{"formula": "Sc4C2SSe", "sg": "P-6m2", "case": "N substituting for C, 1 in 8", "xc": "HSE", "substitution energy [eV]": -2.27}
{"formula": "Mg2Cd5STe6", "sg": "Cm, #8", "case": "bromine substituting for tellurium (site 5 of 6), 1 in 12", "xc": "LDA", "remark": "doubtful: it includes the strain energy of another functional's geometry", "substitution energy [eV]": 0.11}
{"formula": "W2Ti3V3Si8", "sg": "Pmm2, #25", "case": "manganese substituting for tungsten (next to 6 Si, 2 Ti and 4 W), 1 in 4", "xc": "r²SCAN", "substitution energy [eV]": 0.06}
{"formula": "Hf3Ni4Si4", "sg": "Immm, #71", "case": "zirconium substituting for hafnium (6-fold site), 1 in 9", "xc": "r²SCAN+rVV10", "substitution energy [eV]": -0.32}
{"formula": "La2SiO5", "sg": "P21/c", "case": "B substituting for Si, 1 in 4", "xc": "GGA-PBEsol", "substitution energy [eV]": 3.69}
{"formula": "TiTaNiAu", "sg": "P4mm, #99", "case": "copper substituting for nickel, 1 in 8", "xc": "SOGGA11", "remark": "doubtful: it includes the strain energy of another functional's geometry", "substitution energy [eV]": 0.57}
{"formula": "Zr2MoRh", "sg": "P4/mmm, #123", "case": "tungsten substituting for molybdenum, 1 in 8", "xc": "MACE-MPA-0 (machine-learned potential)", "substitution energy [eV]": 0.34}
{"formula": "SnSSe", "sg": "F-43m, #216", "case": "bromine substituting for sulfur, 1 in 16", "xc": "N12", "remark": "doubtful", "substitution energy [eV]": -0.41}
{"formula": "GeSb4STe6", "sg": "P-3m1", "case": "Ti substituting for Sb (next to 6 Te), 1 in 16", "xc": "rVV10", "remark": "doubtful", "substitution energy [eV]": -0.86}
{"formula": "Mg3WN4", "sg": "Pmn21, #31", "case": "vanadium substituting for tungsten, 1 in 4", "xc": "GGA-PBEsol", "substitution energy [eV]": 1.49}
{"formula": "Rb2PtBr2I4", "sg": "I4/mmm, #139", "case": "chlorine substituting for bromine, 1 in 8", "xc": "HSE", "remark": "doubtful: it includes the strain energy of another functional's geometry", "substitution energy [eV]": -0.16}
{"formula": "BaIrNiSi2", "sg": "I-4m2, #119", "case": "platinum substituting for nickel, 1 in 5", "xc": "HSE", "substitution energy [eV]": -1.01}